Computed values

bare TiN(100), reaction [C4H7O]* + MoCl5 → Cl* + [C4H7O]MoCl4* at a full inhibitor layer of butanal (bound by butanal → C4H7O* + ½ H2; 5.6 per nm²), less one molecule per cell,, 1.78 nm² cell, gas at 10 Pa / transition-state theory on rev-vdW-DF2//r²SCAN+rVV10 (remark: not checked against measurements; an upper limit; with estimated vibrations) / log10 of the reaction probability per impingement at T = 400 °C -0.1
c-BN, substitutional C impurity at the B site, charge state q = 0, spin S = 1/2 / HSE06 (partly with r²SCAN force constants) + T-matrix and Boltzmann transport (remark: the same calculation in r2SCAN missed its lab check; leaves out scattering by the defect's spin or reorientation) / κph (T = 300 K, n_def = 1 × 10¹⁷ cm⁻³) 904 W/(m K) / phononic thermal conductivity at 300 K with 1 × 10¹⁸ defects per cubic centimeter 900 W/(m K) / lattice thermal conductivity κl (300 K, 1e19 defects/cm³) 859 W/(m K) / phonon thermal conductivity at 300 K and a defect density of 1 × 10²⁰ cm⁻³ 640 W/(m K) / lattice thermal conductivity κL (300 K, 1e21 defects/cm³) 310 W/(m K)